{"formula": "Cu11Ga3", "sg": "Pm", "case": "Si substituting for Ga (site 1 of 2), 1 in 6", "xc": "OFR2", "remark": "doubtful: it includes the strain energy of another functional's geometry", "substitutional energy [eV]": 0.17}
{"formula": "NiP2", "sg": "Pnnm", "case": "Co substituting for Ni, 1 in 8", "xc": "BLYP", "remark": "doubtful: it includes the strain energy of another functional's geometry", "substitutional energy [eV]": -0.37}
{"formula": "MgHgSi2As4", "sg": "I-4, No. 82", "case": "Sn_As defect, 1 in every 20 substituted", "xc": "DFT-PBEsol", "substitutional energy [eV]": 1.41}
{"formula": "Nb2MoCo", "sg": "Fm-3m, No. 225", "case": "Zr_Nb defect, 1 in every 16 substituted", "xc": "DFT-r2SCAN", "substitutional energy [eV]": -0.08}
{"formula": "Sr2Zn2As3", "sg": "C2/m", "case": "Ag substituting for Zn (site 1 of 2), 1 in 12", "xc": "DFT-r2SCAN", "substitutional energy [eV]": 0.77}
{"formula": "Au5Sn", "sg": "R32, No. 155", "case": "Sc_Sn defect, 1 in every 4 substituted", "xc": "DFT-PBEsol", "remark": "doubtful", "substitutional energy [eV]": -2.16}
{"formula": "CdHg2ZnS4", "sg": "I-42m", "case": "B substituting for Zn, 1 in 4", "xc": "r2SCAN+SOC", "substitutional energy [eV]": 2.54}
{"formula": "Sn3Ge8Si", "sg": "Cm", "case": "C substituting for Ge (site 8 of 8), 1 in 24", "xc": "DFT-PBEsol", "remark": "doubtful", "substitutional energy [eV]": 2.83}
{"formula": "wurtzite MgTe", "sg": "P63mc", "case": "Hf substituting for Mg, 1 in 18", "xc": "rMS-RPBEl", "remark": "doubtful: it includes the strain energy of another functional's geometry", "substitutional energy [eV]": 3.11}
{"formula": "Bi4Ge3O12", "sg": "I-43d", "case": "As substituting for Bi, 1 in 8", "xc": "optB88-vdW", "remark": "doubtful: it includes the strain energy of another functional's geometry", "substitutional energy [eV]": 0.87}
{"formula": "A15 Ti3Pd", "case": "Pt_Pd defect, 1 in every 8 substituted", "xc": "DFT-PBEsol", "substitutional energy [eV]": -1.20}
{"formula": "Ga3AlP3As", "sg": "Pmm2, No. 25", "case": "Se_P defect (site 3 of 6), 1 in every 12 substituted", "xc": "r2SCAN+D3(BJ)-ATM", "substitutional energy [eV]": 0.96}
{"formula": "chalcopyrite CuInS2", "case": "B substituting for Cu, 1 in 8", "xc": "optB88-vdW", "remark": "doubtful: it includes the strain energy of another functional's geometry", "substitutional energy [eV]": 2.06}
{"formula": "delta′-Ti2N", "case": "Au_Ti defect, 1 in every 20 substituted", "xc": "DFT-r2SCAN", "substitutional energy [eV]": 3.45}
{"formula": "PdPtNi2Ge2", "sg": "P4mm, No. 99", "case": "Au_Pd defect, 1 in every 4 substituted", "xc": "DFT-HSE06", "substitutional energy [eV]": 1.86}
{"formula": "Na2BiSbO4", "sg": "C2, No. 5", "case": "F_O defect (3-fold site), 1 in every 16 substituted", "xc": "TM", "remark": "doubtful: it includes the strain energy of another functional's geometry", "substitutional energy [eV]": -0.54}
{"formula": "SrNi2Zn3", "sg": "P6/mmm, No. 191", "case": "Ag_Ni defect, 1 in every 12 substituted", "xc": "DFT-r2SCAN", "substitutional energy [eV]": 0.25}
{"formula": "CaMg2Zn9", "sg": "C2/m, No. 12", "case": "Hg_Zn defect (site 2 of 3), 1 in every 27 substituted", "xc": "DFT-HSE06", "substitutional energy [eV]": 0.13}
{"formula": "Sr4N2HBr", "sg": "R-3m", "case": "O substituting for N, 1 in 8", "xc": "DFT-HSE06", "remark": "doubtful: it includes the strain energy of another functional's geometry", "substitutional energy [eV]": -2.77}
{"formula": "V7Ru", "sg": "Im-3m, No. 229", "case": "Nb_V defect (next to 8 V), 1 in every 28 substituted", "xc": "GAM", "substitutional energy [eV]": 0.37}
{"formula": "TaWSi", "sg": "Pnma", "case": "Mo substituting for Ta, 1 in 8", "xc": "MS0", "remark": "doubtful: it includes the strain energy of another functional's geometry", "substitutional energy [eV]": 0.67}
{"formula": "La6GeTe3S2", "sg": "C2/m", "case": "P substituting for Te (site 2 of 2), 1 in 9", "xc": "DFT-PBEsol", "substitutional energy [eV]": 0.29}
{"formula": "Mg2Pt3Si", "sg": "R-3m", "case": "Pb substituting for Mg, 1 in 8", "xc": "LAK", "remark": "doubtful: it includes the strain energy of another functional's geometry", "substitutional energy [eV]": 2.32}
{"formula": "Ag2ZnSiS4", "sg": "Pc", "case": "Cl substituting for S (site 2 of 4), 1 in 16", "xc": "r2SCAN+D3(BJ)", "substitutional energy [eV]": 1.81}